First-principles data

S-doped bcc Mo Σ75 (3 -4 0)/(2 -11 10) 52.2° asymmetric GB, lowest-lying configuration found, 1.34 solute atoms nm⁻² by r2SCAN + Landauer transport (remark: this method missed its lab check on pure metals' clean boundaries) -> solute-induced increase in specific grain boundary resistance 0.060 fΩ m², area-specific resistance 1.00 fΩ m², average electron reflection coefficient, incident from the (3 -4 0) grain 54.5 %, average electron reflection coefficient, incident from the (2 -11 10) grain 53.8 %, Landauer G/A 0.5396 ×10¹⁵ S/m²
sulfur-containing Σ = 3 (111)[1-10] symmetrical tilt (coherent twin) boundary in face-centred cubic Cu, replacing Cu, 6.02 solute atoms per nm² by LAK + Landauer transport (remark: the same calculation in r2SCAN missed its lab check on pure metals' clean boundaries; the solute hardly binds there; the solute's site lies off the boundary plane; may not be converged) -> solute-induced increase in specific grain boundary resistance 0.611 fΩ m², area-specific resistance 0.636 fΩ m², electron reflection coefficient R (mean) 41.5 %, Landauer G/A 0.6527 ×10¹⁵ S/m²
Cl substituting for Ru at the Σ3 (111)[1-10] symmetric tilt grain boundary in CsCl-type RuAl, 6.49 solute atoms per nm² by PBEsol + Landauer transport (remark: the same calculation in r2SCAN missed its lab check on pure metals' clean boundaries; the solute changed the boundary's structure; may not be converged) -> solute-induced increase in specific grain boundary resistance 1.95 fΩ m², area-specific resistance 3.45 fΩ m², electron reflection coefficient R (mean) 82.7 %, Landauer G/A 0.2400 ×10¹⁵ S/m²
S at the symmetric tilt GB in hcp Ru with boundary plane (11-21) and tilt axis [1-100], replacing Ru, 1.19 solute atoms per nm² by r2SCAN + Landauer transport (remark: this method missed its lab check on pure metals' clean boundaries; may not be converged) -> solute-induced increase in specific grain boundary resistance 0.127 fΩ m², area-specific resistance 0.523 fΩ m², electron reflection coefficient R (mean) 45.0 %, Landauer G/A 0.8611 ×10¹⁵ S/m²
P at the Σ11 (113)[1-10] STGB in fcc Ir, replacing Ir, 2.72 solute atoms per nm² by LAK + Landauer transport (remark: the same calculation in r2SCAN missed its lab check on pure metals' clean boundaries; the solute changed the boundary's structure; may not be converged) -> solute-induced increase in specific grain boundary resistance 0.194 fΩ m², area-specific resistance 0.492 fΩ m², electron reflection coefficient R (mean) 49.7 %, Landauer G/A 1.009 ×10¹⁵ S/m²
hydrogen-containing Σ = 3 (111)[1-10] symmetrical tilt (coherent twin) boundary in face-centred cubic Rh, interstitial solute, 3.2×10¹⁴ atoms/cm² by PBEsol + Landauer transport (remark: the same calculation in r2SCAN missed its lab check on pure metals' clean boundaries; the solute hardly binds there; the solute's site lies off the boundary plane; may not be converged) -> solute-induced increase in specific grain boundary resistance 0.0091 fΩ m², area-specific resistance 0.0871 fΩ m², electron reflection coefficient R (mean) 16.1 %, Landauer G/A 1.845 ×10¹⁵ S/m²
interstitial N at the Σ3 (112)[1-10] symmetric tilt grain boundary in CsCl-type NiAl, 1.24 solute atoms per nm² by LAK + Landauer transport (remark: the same calculation in r2SCAN missed its lab check on pure metals' clean boundaries) -> solute-induced increase in specific grain boundary resistance 0.186 fΩ m², area-specific resistance 0.491 fΩ m², electron reflection coefficient R (mean) 33.9 %, Landauer G/A 0.6910 ×10¹⁵ S/m²